First-principles data

Crystal; Space group; System; Functional; Result; observed
hcp Co; P63/mmc; (10-10) surface; r²SCAN; surface formation energy 2.37 J m-2; Co (β (HCP), P63/mmc): mean surface energy 2.1 J/m²
MoTi3C4; Cmmm; -; r²SCAN; bulk modulus B 288 GPa; -
Al2BaSi3S10; P4/mcc; -; r2SCAN+rVV10; "crystallographic density Dx 2.36 g cm⁻³; energy relative to competing phases 37 meV/atom; atomization energy per atom 4.59 eV atom⁻¹"; -
SnInNi2O6; R3; -; r²SCAN; volume 10.8 Å³ per atom; -
Al2Co2Ge; P3m1; -; r²SCAN; volume 13.1 Å³ per atom; -
Hf2CsGeTe2; P63/mmc; -; r2SCAN+rVV10; enthalpy of formation -0.99 eV atom⁻¹; -
Al4MgLi2Te8; C2; -; r2SCAN+rVV10; enthalpy of formation -0.75 eV atom⁻¹; -
cadmium hafnate; R-3; -; r²SCAN; "crystallographic density Dx 8.57 g cm⁻³; energy relative to competing phases 25 meV/atom; atomization energy per atom 5.95 eV atom⁻¹"; -